First-principles data

Within MACE-MPA-0 (machine-learned potential), BeTe$_{2}$Zn (I$\bar{4}$2d, #122) is found to have a shear modulus (Hill average) of 27.83 GPa, a Young's modulus (Hill average) of 71.67 GPa, an elastic constant C11 of 82.81 GPa, an elastic constant C12 of 43.79 GPa, an elastic constant C13 of 44.40 GPa and an elastic constant C33 of 76.26 GPa.

Within MACE-MPA-0 (machine-learned potential), AlB$_{4}$Mn$_{2}$Mo (Pmmm, #47) is found to have a shear modulus (Hill average) of 143.8 GPa, a Young's modulus (Hill average) of 354.0 GPa, a Poisson's ratio (Hill average) of 0.231, a longitudinal speed of sound in a polycrystal of 8.065 km/s, a transverse speed of sound in a polycrystal of 4.773 km/s and an elastic Debye temperature of 754.6 K.

CdPbSe$_{4}$Sn$_{2}$ (P2/m, #10) was studied in DFT-r2SCAN, where its shear modulus (Hill average) equals 25.97 GPa, its Young's modulus (Hill average) equals 67.42 GPa, its Poisson's ratio (Hill average) equals 0.298, its longitudinal speed of sound in a polycrystal equals 3.654 km/s, its transverse speed of sound in a polycrystal equals 1.960 km/s and its elastic Debye temperature equals 217.8 K.

Within PET-MAD-S 1.6 (machine-learned potential), CuTiW$_{2}$ (P4mm, #99) is found to have a shear modulus (Hill average) of 86.09 GPa, a Young's modulus (Hill average) of 223.5 GPa, an elastic constant C11 of 286.6 GPa, an elastic constant C12 of 145.4 GPa, an elastic constant C13 of 131.6 GPa and an elastic constant C33 of 272.0 GPa.